Ru(cyclo[C(CH(CH2)(CH3))CHCHC(CH3)CHCH])(chd) adsorbed on Ru(10-15), chd: 1,3-cyclohexadiene by r2SCAN+rVV10//rev-vdW-DF2 (remark: the same calculation in rev-vdW-DF2 missed its lab check) → energy of formation from Ru(s), CH4(g) and H2(g) 12.21 eV
non-crystalline InGaZnO4, Zn atom (bonded to 4 O at 1.90 to 2.10 Å), defect-free, quenched sample 3 by HSE06 on r2SCAN geometries (remark: such values missed their lab check; a learned potential made the glass) → ⁶⁷Zn NMR quadrupolar coupling parameter C_Q -22.1 MHz
P21/c monoclinic phase of Hf0.5Zr0.5O2 with Fe dopants at 18.8% of cation sites and charge-neutralizing O vacancies at 4.69% of sites, stress-free, one quasi-random Hf13Zr13Fe6O61 cell by r2SCAN+rVV10 (remark: not checked against measurements; an electronic state is unsure) → mean optical dielectric constant 4.94
regular Al-O bond near the interface of orthorhombic Hf0.5Zr0.5O2(100) on amorphous Al2O3, 1.1 Å into the amorphous Al2O3 from interface 1, total charge 0, reaction: Al-O + H2 → Al-H + H-O by r2SCAN meta-GGA (remark: one path at one site in one model; an end point may not be fully relaxed; not checked against measurements) → initial-state energy relative to the isolated neutral site and gas-phase H2 1.90 eV, apparent activation energy relative to the separated neutral site and gas-phase H2 2.61 eV, energy of the reaction-path end point relative to the neutral site and H2 at infinite separation 2.22 eV
adsorbed CO2 on unpassivated Si(100) with a p(2×2) buckled-dimer reconstruction, coverage 0.85 per nm², intact by r2SCAN+rVV10 → q_ads (Bader, net) -1.43 e, ΔE_vac on adsorption 0.62 eV
amorphous mixed oxide of indium, gallium and zinc in the atomic proportions 5:1:6, O atom (neighbours Zn at 1.93 Å (which has 4 O), Zn at 1.94 Å (5 O), Zn at 1.94 Å (4 O), Zn at 2.10 Å (5 O)), defect-free, quenched sample 1 by LAK ΔSCF on r2SCAN geometries (remark: not checked against measurements; a learned potential made the glass) → O 1s core-level binding energy shift relative to the O average in the defect-free film -0.05 eV
zirconium (Zr) [P63/mmc, No. 194], Ru diffusing interstitially by RPBE on r2SCAN geometries (remark: not checked against measurements) → solution energy at the highest saddle point, relative to bulk Ru 1.10 eV
amorphous Ta2O5 surface bearing 4.7 OH groups per nm², reaction O-[C5H13O2Si]* + Hf(NMe2)4 → O-Hf(NMe2)3* + [C5H13O2Si]NMe2 (Hf(NMe2)4 = tetrakis(dimethylamido)hafnium) at a full inhibitor layer of trimethoxy(propyl)silane (bound by Si(nPr)(OMe)3 + H* → SiC5H13O2* + CH4O; 1.6 per nm²), less one molecule per cell,, 1.27 nm² cell, gas at 10 Pa by transition-state theory on r2SCAN+rVV10 (remark: not checked against measurements; from a constrained structure, not a true saddle; one patch of a glass that a learned potential made; other bonds change too; the slab has a lower form; with estimated vibrations) → log10 of the net turnover frequency in s⁻¹ at 150 °C, neglecting competing reactions -14.3, log10 of the net turnover frequency in s⁻¹ at 250 °C, neglecting competing reactions -12.8, log10 of the net turnover frequency in s⁻¹ at 350 °C, neglecting competing reactions -11.9
pair of neutral H and Al atoms in vacuum, lowest electronic state found, relative to the separate atoms by scalar-relativistic PBE0 (remark: not checked against measurements) → energy relative to the separated atoms at R = 1.2 Å -0.903 eV, energy relative to the separated atoms at R = 1.3 Å -1.904 eV
gaseous ReOF4, name: tetrafluorooxorhenium by ωB97X-D3(BJ) → net atomic charge of rhenium in the Hirshfeld scheme 0.93 e, net atomic charge of oxygen in the Hirshfeld scheme -0.18 e, partial charge per F atom (Hirshfeld) -0.19 e, Re Hirshfeld spin population 0.79, O Hirshfeld spin population -0.04, Hirshfeld spin population on each F atom 0.06
InMe3 adsorbed on fluorinated monoclinic HfO2(-111), with 18.3 F per nm², coverage 0.76 per nm², intact by r2SCAN+rVV10 (remark: partly dissociated, with a bond stretched by over 18%; the surface is metastable, as it has a lower form; at best metastable, as a reacted form is lower in r2SCAN+rVV10; a bond of the surface opens) → deformation energy of the surface 1.82 eV, adsorbate preparation energy 2.41 eV, adsorbate-slab interaction energy, excluding deformation energies -5.24 eV, nonlocal vdW term of the adsorption energy -0.49 eV
CH3CC adsorbed on Si-terminated CoSi2(111) by rev-vdW-DF2 → total net Bader charge summed over the adsorbate atoms -1.42 e, ΔΦ upon adsorption (1 adsorbate per 1.12 nm²) -0.42 eV, ω_max of the adsorbate (harmonic) 3014 cm^-1
indium zinc oxide (amorphous, 5 In per 1 Zn), In atom (bonded to 6 O at 2.11 to 2.50 Å), defect-free, quenched sample 2 by LAK on r2SCAN geometries (remark: such values missed their lab check, which had only other elements; a learned potential made the glass; the sign means little, as η is near 1) → quadrupole coupling constant C_Q of ¹¹⁵In -272 MHz
hydrogen diffusion from below toward the Ir(111) surface, the most weakly bound atom of an adsorbed layer of 15.5 H atoms/nm² (9 per cell), with the others left on the surface, from its most stable site 2.15 to 4.3 Å deep to that up to 2.15 Å deep, no tunneling by RPBE + harmonic transition-state theory on rescaled rev-vdW-DF2 geometries and vibrations (remark: not checked against measurements) → rate constant at 200 °C expressed as log₁₀(k/s⁻¹) 8.5, rate constant at 300 °C expressed as log₁₀(k/s⁻¹) 9.1, rate constant at 400 °C expressed as log₁₀(k/s⁻¹) 9.6
dissociation of adsorbed SiHI3 into SiI3* and H* on Si-terminated t-MoSi2(112) (tetragonal) by r2SCAN+rVV10//rev-vdW-DF2 (remark: the same calculation in rev-vdW-DF2 missed its lab check; a pose with a barely broken bond is lower; further bonds break past the saddle) → energy barrier for the surface reaction from the adsorbed initial state 0.32 eV
amorphous SiO2 with 4.1 Si-CH3 per nm², C atom (in a molecule with no bond to the surface; bonded to H, C and 2 Co) of intact adsorbed dicobalt hexacarbonyl tert-butylacetylene, coverage 0.69 per nm² by PBEsol ΔSCF on r2SCAN+rVV10 geometries (remark: its lab check passed, but had no case like this; one small patch, and a learned potential made the glass) → C 1s XPS binding energy referred to the vacuum level of the surface before adsorption and calibrated to a single measured peak 289.27 eV
Al_5 cluster adsorbed on bare tetragonal W2N(001) adopting the β-Mo2N structure, lowest form found, unreacted with the surface by RPBE (remark: the same calculation in r2SCAN+rVV10 missed its lab check; the surface is metastable, as it has a lower form) → energy per atom to break the cluster up completely into isolated adatoms on the surface 0.05 eV, binding energy of one atom to the rest of the adsorbed cluster, relative to an isolated adatom (positive if bound) 0.08 eV, energy per atom relative to the bulk metal -0.53 eV, per-atom atomisation energy of the adsorbed cluster into gas-phase atoms, leaving the clean slab 3.68 eV, energy required to break up into separate 3- and 2-atom clusters on the surface 0.33 eV
corundum (alumina), H interstitial defect adjacent to Ge incorporated on the Al sublattice, charge -1, spin 1/2, about C3 symmetry, nucleus: Al with 6 O at 1.90 to 1.93 Å, 2.99 Å from the atom with the most spin by r2SCAN on HSE06 geometries → e²qQ/h of ²⁷Al 1.41 MHz, integrated spin magnetization in the atom's Voronoi volume -0.002 electrons
the gas-phase reaction GeHI3 → GeHI2 + I by a collision-limit estimate on r2SCAN-D4//PBE0-D3(BJ) (remark: not checked against measurements) → maximum possible log10 k∞ at 200 °C, k∞ in s⁻¹ -8.0, maximum possible log10 k∞ at 300 °C, k∞ in s⁻¹ -3.6, maximum possible log10 k∞ at 400 °C, k∞ in s⁻¹ -0.5
clean C54-TiSi2(001), Cl atom (bonded to 2 Ti of the surface) of adsorbed atomic Cl, coverage 0.64 per nm² by PBEsol ΔSCF on r2SCAN+rVV10 geometries (remark: its lab check passed, but had no case like this; the thin slab distorts; the surface is metastable, as it has a lower form; includes a rearrangement of the slab; a bond of the surface opens) → Cl 2p3/2 binding energy (referenced to the Fermi level, calibrated to one measured line) 198.80 eV
oxygen vacancy in amorphous indium–gallium oxide (In:Ga atomic ratio 3:1), Fermi level at the conduction band minimum, against ½O2 by r2SCAN meta-GGA (remark: a learned potential made the glass; not checked against measurements; some of its traps are shallow in r2SCAN, and may ionise in a larger cell) → formation energy standard deviation among defect sites, charge 0 0.39 eV
reaction AlH(N(CH3)2)2* → AlH(N(CH3)2)* + N(CH3)2* on Al-terminated θ-CuAl2(001) by rev-vdW-DF2 (remark: this method puts whole depositions too far uphill) → reaction energy with each species adsorbed separately 0.26 eV
gas-phase unimolecular decomposition of the PtOBr2 cation to PtBr2 + O⁺ by ωB97M-V//ωB97X-D3(BJ) (remark: not checked against measurements) → ΔE_diss(0 K) 6.56 eV
wurtzite zinc oxide [P63mc, No. 186], vacancy on the O sublattice adjacent to S incorporated on the O sublattice, charge +2, atom: O with 4 Zn at 1.90 to 2.07 Å, 3.2 Å from the defect by HSE06 ΔSCF on r2SCAN geometries (remark: such values missed their lab check) → binding-energy shift of the O 1s photoemission peak from its position in the defect-free material 1.01 eV